First-principles data

HSE06 predicts that MgGaVO₄ (No. 74) has an electronic dielectric constant of 3.82, a refraction index of 1.96, a linear birefringence of 0.065, a sub-gap reflectivity R of 0.105 and an electronic polarizability of 8.34 Å³ per formula unit.

r2SCAN predicts that plutonium(III) oxybromide (PuOBr) (No. 129) has an abs(m_spin) on Pu (SOC) of 4.16 Bohr magnetons.